Computed values

When the reaction GeH3SiH3(g) → GeH3* + SiH3* (dissociative adsorption) at two bonded surface atoms (bare Si and bare Si) on otherwise saturated H/Si(110) surface (1.25 nm² supercell) is calculated with transition-state theory on HSE06-D3(BJ)//r2SCAN+rVV10 (remark: r2SCAN+rVV10 missed its lab check on barriers; a lower path may exist), the lg(k/s⁻¹) for passage over the barrier from the adsorbed state at 800 °C is 9.2 and the lg(k/s⁻¹) for passage over the barrier from the adsorbed state at 1000 °C is 9.7.
We ran transition-state theory on ωB97M-V//r2SCAN+rVV10 with a CCSD(T) cluster correction on the reaction O-SiMe3* + NH2 → O-SiMe2(CH2)* + NH3 (hydrogen abstraction by a radical; following O-H* + SiMe3(NMe2) → O-SiMe3* + HNMe2; the grafted Si is bonded to one O of the surface) on α-cristobalite SiO2(101) with 4.9 single silanols per nm² (1.63 nm² cell) (remark: not checked against measurements; depends on whether the radical takes a hydrogen bond) and found that its common logarithm of the rate constant in s⁻¹ for the adsorbed reactant to cross the barrier at 300 °C is 6.9 and its common logarithm of the rate constant in s⁻¹ for the adsorbed reactant to cross the barrier at 400 °C is 7.8.
We ran transition-state theory on HSE06-D3(BJ)//r2SCAN+rVV10 on the reaction SiH2Cl* → SiHCl* + H* (decomposition of an adsorbed fragment; the group's H moves to a surface Si atom that is three or more bonds from its site, and its Si atom bonds to a surface Si atom that is two bonds from its site) at the two atoms of one dimer (Si-SiH2Cl and Ge-Cl) on Si(001)-(2×1) with no spectator adsorbates around the reaction site (2.36 nm² surface cell) (remark: r2SCAN+rVV10 missed its lab check on barriers; a bare dimer is flat rather than buckled in some state; a spin crossing wasn't calculated; its electronic state is in doubt) and found that its log10 of k in 1/s for the activated step at a temperature of 400 °C is 5.8, its log10 of k in 1/s for the activated step at a temperature of 600 °C is 7.4, its log10 of k in 1/s for the activated step at a temperature of 800 °C is 8.4 and its log10 of k in 1/s for the activated step at a temperature of 1000 °C is 9.1.